DFT results

When La2Li2Si3 (Cmcm, no. 63) is calculated with r2SCAN meta-GGA, the E_f is -0.69 eV per atom.

We ran r2SCAN+rVV10 on MgBi2S4 (Fd-3m, no. 227) and found that its E_f is -0.75 eV per atom.

When C20H14ClFeNO2 (P-1, no. 2) is calculated with r2SCAN+rVV10, the 2p orbital population per C atom (occupied states) is 2.7, the occupied C 2p band center relative to the valence band maximum is -5.47 eV, the 2p orbital population per O atom (occupied states) is 4.6, the occupied O 2p band center relative to the valence band maximum is -4.42 eV, the 3p orbital population per Cl atom (occupied states) is 5.1 and the occupied Cl 3p band center relative to the valence band maximum is -3.98 eV.

We ran r2SCAN meta-GGA on GaZnPd6Ba2 (C2/m, no. 12) and found that its density of states at the Fermi energy is 0.30 per eV per atom.

When Al2PtRhTi2 (P-6m2, no. 187) is calculated with r2SCAN meta-GGA, the slope of ln(magnetic moment) vs. ln(volume) is 6.07 and the incompressibility K is 154 GPa.

When ZrSe2O8 (Pnma, no. 62) is calculated with r2SCAN meta-GGA, the cell volume per atom is 13.2 Å³ per atom.

We ran r2SCAN meta-GGA on FeWGe (F-43m, no. 216) and found that its cell volume per atom is 14.6 Å³ per atom.

We ran r2SCAN meta-GGA on InDy2Ge2 (P4/mbm, no. 127) and found that its width of the hyperbolic region is 0.00 eV and its average interband ε₂ between 800 and 2500 nm is 28.